Simulation summary

formula; space group; method; theoretical minimum direct band gap [eV]
In2GaP3; Imm2; r2SCAN; 1.272